Simulation summary

Co4Ni3 (0001) surface in P63/m, 5.9 Å thin film by DFT (PBEsol) → work function 5.2 eV
MgZn7S5Se3 in Cm, Br substituting for S (site 3 of 5), 1 in 10 by r2SCAN meta-GGA → unit-cell parameter a 26.61 Å, lattice parameter b 3.957 Å, c lattice constant 6.834 Å, average distance from the impurity site to the 4 nearest atoms 2.680 Å, volume change per atom 2.943 %
Be2Ag4SiGeTe8 in Amm2 by BEEF-vdW → calculated Eg 0.0 eV
W2Mo2Co (010) surface in Cm, 6.3 Å thin film by DFT (PBEsol) → work function 4.1 eV